DFT results

Calculations on In4Se3S2 (space group C2/m) with r²SCAN yield a density of states N(E) averaged over approximately E_F ± 0.4 eV of 0.232 states/eV per atom.
Calculations on a neutral Co-on-Ru antisite in Ru4Ir4Co (space group I4/mmm) (27-atom cell) with r²SCAN yield a density of states N(E) averaged over approximately E_F ± 0.4 eV of 0.988 states/eV per atom.
Calculations on a neutral C self-interstitial (C_i) in hafnium molybdenum carbide Hf4MoC5 (space group R-3m) (supercell size: 30 atoms) with HSE06 yield a density of states N(E) averaged over approximately E_F ± 0.4 eV of 0.156 states/eV per atom.
With r2SCAN+D3(BJ), we obtain for HfZrTaS6 (space group P312) a density of states N(E) averaged over approximately E_F ± 0.4 eV of 0.396 states/eV per atom.
Calculations on a neutral Mn self-interstitial (Mn_i) in manganese iron germanide Mn4FeGe3 (space group P-31m) (supercell size: 32 atoms) with mBEEF yield a density of states N(E) averaged over approximately E_F ± 0.4 eV of 0.518 states/eV per atom, a DOS spin polarization near E_F of -22.81 %, a net spin magnetic moment per cell of 60.77 μB and a highest spin magnetic moment among all atomic sites of 3.531 μB.
Calculations on a Pt atom occupying a Ru lattice site (PtRu) in La-Ru-Ga compound LaRu2Ga2 (space group I4/mmm) (substituted fraction x = 1/10) with r2SCAN+D3(BJ)-ATM yield a density of states N(E) averaged over approximately E_F ± 0.4 eV of 0.622 states/eV per atom.
Calculations on the iridium platinum palladium germanide IrPtPd2Ge4 (space group Pm) with LDA yield a density of states N(E) averaged over approximately E_F ± 0.4 eV of 0.304 states/eV per atom.
Calculations on the W-Mo-Al compound W2MoAl8 (space group C2/m) with HSE06 (remark: doubtful: the average over energy may be far from the value at the Fermi level itself, and can even change the other way) yield a density of states N(E) averaged over approximately E_F ± 0.4 eV of 0.123 states/eV per atom.
Calculations on a neutral vacant Ga site (VGa) in Sr-Zn-Ga compound SrZn3Ga (space group I4mm) (supercell size: 25 atoms) with PBEsol yield a density of states N(E) averaged over approximately E_F ± 0.4 eV of 0.453 states/eV per atom.
Calculations on the barium niobium oxide Ba2Nb5O9 (space group P4/mmm) with PBEsol yield a density of states N(E) averaged over approximately E_F ± 0.4 eV of 0.213 states/eV per atom.
With r²SCAN, we obtain for the scandium indium sulfide Sc4InS2 (space group P21/m) a density of states N(E) averaged over approximately E_F ± 0.4 eV of 0.601 states/eV per atom.
With HISS, we obtain for the Mo-Cu-Al compound MoCuAl2 (space group P4/mmm) a density of states N(E) averaged over approximately E_F ± 0.4 eV of 0.196 states/eV per atom, a DOS spin polarization near E_F of 33.98 % and a highest spin magnetic moment among all atomic sites of 0.718 μB.
With SOGGA, we obtain for a Mg atom occupying an In lattice site (MgIn) in indium tin antimonide InSnSb2 (space group R-3m) (substituted fraction x = 1/7) a density of states N(E) averaged over approximately E_F ± 0.4 eV of 0.539 states/eV per atom.
With LDA (VWN), we obtain for the zirconium ruthenium aluminum germanide Zr3RuAl3Ge2 (space group P31m) a density of states N(E) averaged over approximately E_F ± 0.4 eV of 0.554 states/eV per atom.
With PBEsol, we obtain for the niobium tungsten vanadium oxide NbWV2O8 (space group Cm) a density of states N(E) averaged over approximately E_F ± 0.4 eV of 0.456 states/eV per atom, a DOS spin polarization near E_F of 67.01 % and a highest spin magnetic moment among all atomic sites of 1.502 μB.
Calculations on a Li atom occupying an Ag lattice site (LiAg) (site 4 of 5) in Ag-Al compound Ag5Al3 (space group R3m) (substituted fraction x = 1/20) with MS1 (remark: doubtful) yield a density of states N(E) averaged over approximately E_F ± 0.4 eV of 0.277 states/eV per atom.